## TaGe2 in P6222, +1.5% shear strain between [0001] and [1-100]
r²SCAN results
density of states within about 0.2 eV of the Fermi energy: 0.347 states/eV per atom
strain energy Es: 1.243 meV atom⁻¹
shearing stress: 1.661 GPa

## BaPbHgO₂Br₂ in Cm
GGA-PBEsol results
remark: doubtful
orientationally averaged effective hole mass (harmonic average): 2.920 m_e